{"compound": "AuAgIn", "space_group": "I4mm", "method": "PBEsol", "D(E) averaged from about 0.4 eV below to about 0.4 eV above EF [states/eV per atom]": 0.316}
{"compound": "cubic VRu2Zn", "space_group": "Fm-3m", "system": "neutral Zn_V defect, 32-atom host supercell", "method": "r2SCAN+SOC", "D(E) averaged from about 0.4 eV below to about 0.4 eV above EF [states/eV per atom]": 0.794}
{"compound": "Hf3TiSe6Te2", "space_group": "P2/m", "system": "Sb substituting for Se (next to 3 Hf), 1 in 24", "method": "r2SCAN", "D(E) averaged from about 0.4 eV below to about 0.4 eV above EF [states/eV per atom]": 0.290}
{"compound": "monoclinic CuZnF5", "space_group": "C2/c", "system": "neutral V_Zn defect, 28-atom host supercell", "method": "PBEsol", "remark": "not the ground state; doubtful: the moment doesn't fit the electron count, so bands are partly filled on this k-mesh", "D(E) averaged from about 0.4 eV below to about 0.4 eV above EF [states/eV per atom]": 0.382, "spin polarisation near the Fermi level [%]": 10.99, "total spin moment ms of the cell [μB]": 1.672, "largest single-site spin moment (m_max) [μB]": 0.277}
{"compound": "trigonal In3B3P5As", "space_group": "P3m1", "system": "Si_B defect (next to 3 As and 1 P), 1 of 9 replaced", "method": "HISS", "D(E) averaged from about 0.4 eV below to about 0.4 eV above EF [states/eV per atom]": 0.055}
{"compound": "orthorhombic Ag14GaSn", "space_group": "Amm2", "system": "neutral V_Ag defect (site 7 of 7), 32-atom host supercell", "method": "vdW-DF-cx", "D(E) averaged from about 0.4 eV below to about 0.4 eV above EF [states/eV per atom]": 0.288}
{"compound": "Nb5Se4", "space_group": "I4/m", "method": "GFN1-xTB (tight binding)", "D(E) averaged from about 0.4 eV below to about 0.4 eV above EF [states/eV per atom]": 1.450}
{"compound": "tetragonal TaNb2Rh3", "space_group": "P4/mmm", "system": "neutral V_Ta defect, 24-atom host supercell", "method": "PBEsol", "D(E) averaged from about 0.4 eV below to about 0.4 eV above EF [states/eV per atom]": 0.751}
{"compound": "AgP2F12", "system": "As_P defect in a sheet, 1 of 6 replaced", "method": "PBEsol", "remark": "doubtful: the average over energy may be far from the value at the Fermi level itself, and can even change the other way", "D(E) averaged from about 0.4 eV below to about 0.4 eV above EF [states/eV per atom]": 0.185}
{"compound": "trigonal SnGeSi", "space_group": "P-3m1", "system": "neutral Si_Sn defect, 24-atom host supercell", "method": "WC", "D(E) averaged from about 0.4 eV below to about 0.4 eV above EF [states/eV per atom]": 0.182}
{"compound": "rhombohedral ordered AlAs0.5Sb0.5", "space_group": "R-3m", "system": "neutral H_i defect, 28-atom host supercell", "method": "PBEsol", "D(E) averaged from about 0.4 eV below to about 0.4 eV above EF [states/eV per atom]": 0.331}
{"compound": "rock-salt TaC", "space_group": "Fm-3m", "method": "PBEsol", "D(E) averaged from about 0.4 eV below to about 0.4 eV above EF [states/eV per atom]": 0.310}